Computed values

At the HSE06 hybrid DFT level, an Al atom (bonded to 4 N at 1.85 to 1.95 Å; 4.3 Å from the defect's centre; 1.3 Å into the Al0.25Ga0.75N from the interface at the N face (000-1) of Al0.25Ga0.75N) at interstitial H (charge +1; 5.1 Å into the Al0.25Ga0.75N from the interface at the N face (000-1) of Al0.25Ga0.75N) in a stack of slab of Al0.25Ga0.75N with Si3N4-covered polar faces (remark: one small model of the interface) shows an Al IAO charge (ground state) of 1.12 e.